We ran r²SCAN+rVV10 on dicobalt hexacarbonyl tert-butylacetylene adsorbed on a full inhibitor layer of (dimethylamino)trimethylsilane (bound by SiMe3(NMe2) → SiC5H14N* + ½ H2; 1.9 per nm²), less one molecule per cell, on bare (0001) face of ruthenium (simulation cell cross-section 1.57 nm²) and found that its nearest-neighbor distance from the molecule's C to surface Ru is 2.07 Å, its Δz of the precursor's Co from the undisturbed layer's top heavy atom, positive above it is -2.4 Å and its net Bader charge on the adsorbed molecule is -2.90 e.